When a Ga atom (bonded to 4 O; 3.30 Å from the defect) at an O vacancy (charge +2; the missing O was bonded to 1 In, 1 Ga and 1 Zn; nearest metals In at 1.9 Å, Zn at 2.0 Å, Ga at 2.5 Å, Ga at 3.1 Å and Ga at 3.3 Å) in InGaZnO4 (amorphous, quench rate = 270 K/ps) is calculated with r²SCAN (remark: not checked against measurements; a learned potential made the glass; without the cell's charged background, about 0.2 eV higher per unit of positive charge; with the core hole its sign may differ), the ΔEB(Ga 1s, initial state) with respect to the pristine-film Ga average is 0.29 eV and the defect-induced initial-state shift in the Ga 1s binding energy of the same atom is 0.43 eV.